Simulation summary

crystal	space group	case	functional	result
ZnPt2Rh	Cmmm	(001) in-plane biaxial strain of -1.5%	HSEsol	density of states within about 0.2 eV of the Fermi level 0.548 states/eV per atom; mean Fermi velocity 6.420 10⁵ m/s; mean in-plane stress, positive in tension -6.420 GPa
MgLa3N	P4/mmm	-	TM	density of states within about 0.2 eV of the Fermi level 0.951 states/eV per atom
CsCl-type AlCo	-	(111) in-plane biaxial strain of +1%	DFT (LDA)	density of states within about 0.2 eV of the Fermi level 0.484 states/eV per atom; mean Fermi velocity 3.139 10⁵ m/s; energy relative to the unstrained cell 3.326 meV/atom; mean in-plane stress, positive in tension 4.568 GPa
CdTa2C	P6_3/mmc	-	DFT-r2SCAN	density of states within about 0.2 eV of the Fermi level 0.278 states/eV per atom